LuScS2F2 (Imma) | SevenNet-0+D3(BJ) (machine-learned potential) | Voigt–Reuss–Hill shear modulus: 44.21 GPa | E_Hill: 118.1 GPa | largest normal-mode wavenumber at the simulation cell's Brillouin-zone center: 403.8 cm^-1 | excess enthalpy over a mechanical mixture of P4/nmm ScSF and P4/nmm LuSF: -3.130 meV per atom | Poisson's ratio (Voigt–Reuss–Hill average): 0.336 | polycrystalline longitudinal sound velocity: 5.363 km s⁻¹
InAl3As4 (I-42m) | PBE0 | cell volume per atom: 24.1 A^3/atom